Computed values

With RPBE, we obtain for Zr segregant at the Σ11 (332)[11̄0] STGB in fcc Cu (one solute atom per 1.20 nm²) (remark: the same calculation in r2SCAN missed its lab check) an energy change on moving the solute from a substitutional site in bulk Cu to the most stable segregation site of -0.67 eV.